When Ca3LaGaSb4 (space group R3c, rhombohedral) is calculated with DFT (r2SCAN), the magnetic moment is 0.00 μB per atom. We ran DFT (r2SCAN) on VTcO3 (space group R3c, rhombohedral) and found that its magnetic moment is 0.00 μB per atom.